First-principles data

| formula | symmetry | case | method | remark | result |
|---|---|---|---|---|---|
| LiVSe2 | P-3m1, #164 | at 4 GPa | PBEsol | - | stiffness matrix element C33 105.1 GPa; stiffness matrix element C44 53.34 GPa; maximum local spin moment 1.830 Bohr magnetons |
| Ru7In3 | C2/m, #12 | - | PET-OMAD-S (machine-learned potential) | - | K_0 211 GPa |
| Ge6O | P-31m, #162 | - | GFN1-xTB (tight binding) | doubtful | average volume per atom 18 Å3/atom |
| VPt3 | Pm-3m, #221 | +3% biaxial strain in the (001) plane, other dimensions held | PBEsol+DMFT | - | largest screened d-shell local moment in the paramagnetic phase 1.426 Bohr magnetons; largest instantaneous d-shell magnetic moment 2.254 Bohr magnetons; effective mass enhancement 2.163 |
| TaNbMn | Imma, #74 | - | PBEsol | - | density of states within about 0.2 eV of the Fermi energy 0.927 states/eV per atom; spin polarization around the Fermi energy 15.56 %; maximum local spin moment 0.806 Bohr magnetons |
| Ba2CoPtN | P4/mmm, #123 | at 2 GPa | HSE06 | - | average volume per atom 23 Å3/atom |
| XeCl4 | I4/m, #87 | at 4 GPa | rVV10 | - | average volume per atom 27 Å3/atom |
| LaRu2Si | Cmcm, #63 | - | r²SCAN | - | E_form -0.6 eV/atom |